Simulation summary

At the rev-vdW-DF2 level, Zr2TiSnS8 (P-3m1) shows a heat of formation of -1.33 eV atom⁻¹.
At the PET-OMat-S (machine-learned potential) level, V3MnIr4 (Cmmm) shows a heat of formation of -0.46 eV atom⁻¹.
At the RPA@PBEsol level, Nb4ZrB6 (Cmmm) (remark: doubtful: it includes the strain energy of another functional's geometry) shows a heat of formation of -0.89 eV atom⁻¹.
According to DFT (PBEsol), Sc5Pt4Li (P4/mmm) has a heat of formation of -0.95 eV atom⁻¹.